At the DFT-LDA level, AlN in the NaCl (B1) structure containing 4.17% beryllium and 4.17% tin on the metal sites (0 GPa, Al44Be2Sn2N48 quasirandom supercell, single configuration) (remark: not checked against measurements) shows a lattice constant a of 4.037 Å.